Simulation summary

r2SCAN molecular dynamics run on hydroxylated MgO(111), with 13.1 bridging OH per nm², recoil ejection of Mg from the surface, Mg sitting 2.02 Å below the top atom, 6-fold coordinated to substrate O, one run after a 22.13 eV kick straight out along the normal, lateral cell area 0.91 nm², 0 K finished: kinetic energy of the Mg along the normal (at 33.73 fs) = 7.46 eV, kinetic energy of the Mg along the normal (at 40.17 fs) = 6.10 eV, kinetic energy of the Mg along the normal (at 48.38 fs) = 4.78 eV, kinetic energy of the Mg along the normal (at 55.83 fs) = 4.02 eV, kinetic energy of the Mg along the normal (at 66.33 fs) = 3.32 eV, kinetic energy of the Mg along the normal (at 75.33 fs) = 2.92 eV